Computed values

gas-phase reaction SiH3(nPr) → SiH4 + propene
functional: r2SCAN-D4//PBE0-D3(BJ)
remark: not checked against measurements
reaction enthalpy at 298 K: 114.7 kJ mol⁻¹

Si(110) with adsorbed H covering the rest of the surface, band of the Si-H stretch of SiH bonded to three Si (one mode per cell) at the reacting site after the step Si2H6(g) → Si2H5* + H* (at two bonded surface atoms (bare Si and bare Si)), 1.3 nm² cell
functional: rev-vdW-DF2
remark: the product may have lower forms
avg. bond length (stretching bonds): 1.509 Å

low-density a-InGaZnO4 model with ρ = 5.53 g·cm⁻³, O atom (bonded to 1 In and 2 Ga; 3.21 Å from the defect) at interstitial H (charge -1; as H on metal; nearest metals In at 1.7 Å, Ga at 2.9 Å, In at 2.9 Å, Ga at 3.4 Å and Ga at 3.5 Å)
functional: LAK on r2SCAN geometries
remark: such values missed their lab check; a learned potential made the glass; usually not the lowest form at this charge; includes a lasting rearrangement of the glass
¹⁷O quadrupolar coupling constant C_Q: 3.44 MHz

the aqueous conversion of [Co(C2H3N3)(H2O)5]²⁺ (octahedral, quartet, ligand bound by 1 ring N, protonated at ring N) to [Co(C2H3N3)(H2O)4]²⁺ (trigonal bipyramidal, quartet, ligand bound by 1 ring N, protonated at ring N), balanced by liquid water; ligand, in any protonation state: 1,2,4-triazole
functional: r2SCAN-D4/SMD//B3LYP-D4 with no outer waters
remark: not checked against measurements
Gibbs energy change under standard-state conditions at 25 °C: 27.5 kJ mol⁻¹